Computed values

| Formula | Symmetry | System | Functional | Length of the defect's O-Hf bond [angstrom] |
|---|---|---|---|---|
| cubic Y2O3 | Ia-3 | Hf–O complex (Hf_Y–O_i), C1-symmetric defect with net charge -1 | HSE06 at r2SCAN's lattice | 2.045 |